Q: What does DFT (r2SCAN) give for a (100)-oriented surface of SrRu4Sb12 in Im-3 (outermost layer 4 Sb, subsurface 4 Ru and, on the other side, outermost layer SrSb4, subsurface 4 Sb)?
A: The averaged surface energy E_surf is 0.85 J/m2 and the tensile surface stress averaged over both faces and all in-plane directions is -0.1 N/m.

Q: What does DFT (r2SCAN) give for a (110)-oriented surface of Sc5Te2 in Cmcm (outermost layer Sc, subsurface Sc and Te and, on the other side, outermost layer Te, subsurface Sc, Sc and Te)?
A: The averaged surface energy E_surf is 0.90 J/m2 and the tensile surface stress averaged over both faces and all in-plane directions is 1.8 N/m.